Sc4Ni2Hg5 (space group P2/m, no. 10); r2SCAN; G 34 GPa; Young's modulus E 89 GPa
MnNb2O6 (space group Pbcn), ion: O, by: vacancy, directions: 3; a learned potential (on structures that it relaxed and DFT didn't); Em(V_O) for 3D percolation (MLIP) 2.08 eV
Ni2GaO4 (space group Fd-3m), (311) surface; r2SCAN; specific surface energy 1.52 J/m²
Cr3S4-type FeTi2S4; r2SCAN; largest atomic magnetic moment 3.05 μB; μ_0M_s 0.21 T; absolute DOS spin polarization at EF 65 %; lowest energy among non-FM spin configurations, referenced to FM 9 meV per magnetic atom
LiHfON (space group P4/mmm); r2SCAN+rVV10; net magnetization 0.00 μB/atom
MgRu2O6 (space group P42/mnm, no. 136); r2SCAN; density ρ 5.60 g/cm3; energy above the convex hull of competing phases -67 meV/atom; cohesive energy Ec 5.01 eV/atom
Ag2Ga2TeS3 (space group C2, no. 5); r2SCAN; density ρ 5.10 g/cm3; energy above the convex hull of competing phases 25 meV/atom; cohesive energy Ec 3.34 eV/atom
Zr4Mo7O28(SO4) (space group P1, no. 1), (011) facet; r2SCAN; specific surface energy 0.37 J/m²
Th3Ru (space group Cmcm, no. 63); r2SCAN; G 35 GPa; Young's modulus E 91 GPa
NaBa3SbO6 (space group R-3c, no. 167); r2SCAN+rVV10; net magnetization 0.00 μB/atom
inverse perovskite Ba3PbO (space group Pm-3m), (110) surface; r2SCAN+rVV10; specific surface energy 0.64 J/m²
Sc2SiSe (space group Cmcm), neutral Se vacancy, Se-rich; r2SCAN+rVV10; energy of formation 4.47 eV
Zn2SnGeN4 (space group Pc, no. 7), (010) facet; r2SCAN+rVV10; VBM depth below vacuum 5.65 eV
Mg9V10O24 (space group P-1, no. 2); r2SCAN+U; energy to create one oxygen vacancy on a crystal facet 5.02 eV
SrLaMgNbO6 (space group Pc, no. 7), no spin; r2SCAN; theoretical bandgap 4.07 eV
Ca2Sb2O7 (space group Fd-3m), (110) surface; r2SCAN+rVV10; specific surface energy 2.22 J/m²